{"compound": "wurtzite-derived orthorhombic ZnSnN2", "space_group": "Pna2_1, orthorhombic", "system": "(010)-oriented surface", "method": "DFT (r2SCAN)", "remark": "on (010), with the saddle 1.43 eV below the gas", "NH3 dissociation barrier starting from the gas-phase molecule at the r2SCAN level [eV]": 0.00}
{"compound": "calcium hafnium nitride CaHfN2", "space_group": "R-3m, rhombohedral", "system": "(10-14)-oriented surface", "method": "DFT (r2SCAN)", "remark": "on (10−14), with the saddle 0.27 eV below the gas", "NH3 dissociation barrier starting from the gas-phase molecule at the r2SCAN level [eV]": 0.00}
{"compound": "molybdenum selenide Mo7Se8", "space_group": "P3_1, trigonal", "system": "(10-11)-oriented surface", "method": "DFT (r2SCAN)", "remark": "on the second side of (10−11), with the saddle 0.43 eV below the gas", "NH3 dissociation barrier starting from the gas-phase molecule at the r2SCAN level [eV]": 0.00}
{"compound": "calcium silver silicide Ca2AgSi2", "space_group": "C2/m, monoclinic", "system": "(20-1)-oriented surface", "method": "DFT (r2SCAN)", "remark": "on (20−1), N next to Ca, H to Ca and Si", "NH3 dissociation barrier starting from the gas-phase molecule at the r2SCAN level [eV]": 0.06, "r2SCAN E_act for NH3_ads dissociation [eV]": 0.88, "energy of the NH3 dissociation transition state with the r2SCAN functional [eV]": 0.06, "r²SCAN co-adsorption energy of adjacent NH3 fragments [eV]": -0.81}
{"compound": "SrYGa2As3", "space_group": "P3m1", "system": "(11-20) surface", "method": "DFT (r2SCAN)", "remark": "on (11−20), with the saddle 0.45 eV below the gas", "NH3 dissociation barrier starting from the gas-phase molecule at the r2SCAN level [eV]": 0.00}
{"compound": "intermetallic ScCu14Al", "space_group": "Pmm2, orthorhombic", "system": "(122)-oriented surface", "method": "DFT (r2SCAN)", "remark": "on the second side of (122), with the saddle 0.29 eV below the gas", "NH3 dissociation barrier starting from the gas-phase molecule at the r2SCAN level [eV]": 0.00}
{"compound": "CeCoSn2", "space_group": "P21/m", "system": "(111) surface", "method": "DFT (r2SCAN)", "remark": "on (111), N next to Ce, H to Ce and Co", "NH3 dissociation barrier starting from the gas-phase molecule at the r2SCAN level [eV]": 0.28, "r2SCAN E_act for NH3_ads dissociation [eV]": 1.26, "energy of the NH3 dissociation transition state with the r2SCAN functional [eV]": 0.28}
{"compound": "intermetallic ScZrBi2", "space_group": "Pnnm, orthorhombic", "system": "(010)-oriented surface", "method": "DFT (r2SCAN)", "remark": "on (010), with the saddle 0.22 eV below the gas", "NH3 dissociation barrier starting from the gas-phase molecule at the r2SCAN level [eV]": 0.00}